Compound, Space group, Case, Method, WF [eV]
orthorhombic LaSc2Ga4, Immm, "(100)-oriented surface, film 4.1 angstroms in thickness", DFT (PBEsol), 3.64